Computed values

| crystal | space group | case | method | remark | relaxed ΔW_sep per He atom (bulk-to-surface E_seg, negative if embrittling) [eV] | relative change in relaxed work of separation with respect to the pure crystal [%] | Griffith work of fracture after relaxation (both fracture surfaces together) [J/m²] |
|---|---|---|---|---|---|---|---|
| cubic Rh | Fm-3m | (111) cleavage with He occupying interstitial sites on the fracture plane, helium sheet concentration 4.0/nm², equivalent to 1 in every 4 primitive planar cells, neutral supercell, split at an interlayer distance of 2.19 Å | DFT (r2SCAN) | not checked against measurements; r2SCAN probably overstates the clean faces' magnetism | -5.10 | -71.9 | 1.276 |